Task: estimate the r2SCAN result for PbGe3 (#115) (on the lattice of SnGe3).
Answer: mean nearest-neighbour (NN) spacing 2.517 Å and mean distance between the lead site and the 4 closest atoms 2.648 Å